Computed values

[r2SCAN+rVV10 shifted to the HSE06 gap] Rb4As3 (space group Cmcm): refractive index at long wavelengths = 2.77, electronic permittivity = 7.66, refractive index at 589 nm = 2.15, birefringence at long wavelengths = 0.716, birefringence at 589 nm = 0.799, onset of direct absorption at 1 per μm = 0.87 eV
[r2SCAN+rVV10 shifted to the HSE06 gap] LiAgCu2Br4 (space group I-42m): refractive index at long wavelengths = 1.95, electronic permittivity = 3.82, refractive index at 589 nm = 2.02, birefringence at long wavelengths = 0.019, birefringence at 589 nm = 0.024, onset of direct absorption at 1 per μm = 2.76 eV
[r2SCAN shifted to the HSE06 gap] BaHf4(PO4)6 (space group R-3): refractive index at long wavelengths = 1.65, electronic permittivity = 2.72, refractive index at 589 nm = 1.67, birefringence at long wavelengths = 0.020, birefringence at 589 nm = 0.021, Abbe number = 59
[r2SCAN shifted to the HSE06 gap] austinite (CaZn(AsO4)(OH)): refractive index at long wavelengths = 1.76, electronic permittivity = 3.10, refractive index at 589 nm = 1.78, birefringence at long wavelengths = 0.026, birefringence at 589 nm = 0.027, Abbe number = 54 [experimental value: refractive index 1.783 (austinite, at 589 nm, greatest principal value)]